When LuScSi2O7 (C2) ((010) plane strained biaxially by +1.6%, remaining dimensions unchanged) is calculated with PBE, the energy relative to the unstrained cell is 6.932 meV/atom and the mean in-plane stress, positive in tension is 5.468 GPa.

When ordered W0.5Mo0.5N (Pmm2) (under uniaxial strain of +1.5% in the [100] direction) is calculated with SevenNet-0 (machine-learned potential), the energy relative to the unstrained cell is 1.968 meV/atom and the uniaxial stress, positive in tension is 3.847 GPa.

We ran MACE-MPA-0 (machine-learned potential) on Ta2W2Mo (Fmm2) (under uniaxial strain of -0.8% in the [001] direction) and found that its energy relative to the unstrained cell is 0.862 meV/atom and its uniaxial stress, positive in tension is -2.054 GPa.

When Sc5In2N7 (C2/m) (-0.8% (010) biaxial strain) is calculated with SevenNet-0 (machine-learned potential), the energy relative to the unstrained cell is 1.640 meV/atom and the mean in-plane stress, positive in tension is -2.796 GPa.

When wurtzite indium(III) nitride (P63mc) (+2% (0001) biaxial strain) is calculated with PET-OMat-S+D3(BJ) (machine-learned potential), the energy relative to the unstrained cell is 9.068 meV/atom and the mean in-plane stress, positive in tension is 4.503 GPa.

We ran PW91 on a sheet of HfSeTe (in-plane εxx = εyy = +6%) and found that its energy relative to the unstrained cell is 68.67 meV/atom and its mean in-plane stress, positive in tension is 3.683 N/m.

When AlInGa6Sb6As2 (Imm2) (under uniaxial strain of -0.8% in the [010] direction) is calculated with PET-OMat-S+D3(BJ) (machine-learned potential), the energy relative to the unstrained cell is 0.426 meV/atom and the uniaxial stress, positive in tension is -0.608 GPa.

We ran PET-OMat-S (machine-learned potential) on cotunnite-type calcium fluoride (under uniaxial strain of -2% in the [010] direction) and found that its energy relative to the unstrained cell is 1.457 meV/atom and its uniaxial stress, positive in tension is -1.784 GPa.